formula & case & functional & remark & log10 of the net rate per site in s⁻¹, ignoring competing reactions (150 °C) & log10 of the net rate per site in s⁻¹, ignoring competing reactions (250 °C) & log10 of the net rate per site in s⁻¹, ignoring competing reactions (350 °C) \\
\hline
a-SiO$_2$ slab with 4.1 surface OH per nm² & reaction O-H* + Ru(EtCp)(NC4H4) → O-Ru(EtCp)* + pyrrole (Ru(EtCp)(NC4H4) = (ethylcyclopentadienyl)(pyrrolyl)ruthenium) at a full inhibitor layer of bis(dimethylamino)dimethylsilane (bound by SiMe2(NMe2)2 + H* → SiC4H12N* + C2H7N; 2.1 per nm²), surface cell area 1.45 nm², p = 10 Pa & transition-state theory on rev-vdW-DF2//r2SCAN+rVV10 & not checked against measurements; no saddle was found; one patch of a glass that a learned potential made; the products lie above the transition state; the slab has a lower form; with estimated vibrations & -12.2 & -9.2 & -7.2 \\